According to DD-PBE0 on HSE06 geometries, a F-on-O substitution complexed with a F-on-O substitution in ferroelectric orthorhombic hafnium oxide (charge -1, spin 1/2, on the O site with 3 Hf at a mean 2.10 Å and the O site with 4 Hf at a mean 2.18 Å, about C1 symmetry, nucleus: Hf with 7 O at 2.03 to 2.27 Å, 5.87 Å from the atom with the most spin) (remark: hardly checked against measurements for such a metal; this charge is never the stable one; the electron may be partly the host's own; the orbital term is left out, and may be large; the isotropic part lacks core polarization) has an A_iso(¹⁷⁷Hf) of 9.18 MHz and a ¹⁷⁷Hf anisotropic hyperfine parameter b (A∥ = a + 2b) of 0.34 MHz.